Simulation summary

1. trinickel silicide (space group Pm-3m), random distribution of silicon vacancies, defect concentration 23% on the Si sublattice, 5.8 per 100 sites overall, FM starting configuration: PBEsol atomic RMSD from ideal lattice sites 0.04 Å, max. principal strain vs. ideal crystal of equal volume, any cell, ±2 % points 0.7 %